Computed values

Crystal & Symmetry & Theory & Remark & Formation energy from the elements [eV atom⁻¹] \\
\hline
In$_{4}$GaP$_{3}$As$_{2}$ & Imm2 & hybrid DFT (HSE06) & doubtful: it includes the strain energy of another functional's geometry & -0.35 \\
KTaF6 & P42/mcm & rSCAN & doubtful: it includes the strain energy of another functional's geometry & -3.51 \\
CoGeSi & F$\bar{4}$3m & MACE-MPA-0 (machine-learned potential) & - & -0.29 \\
Zr$_{2}$MoN & Immm & optB88-vdW & doubtful: it includes the strain energy of another functional's geometry & -0.74 \\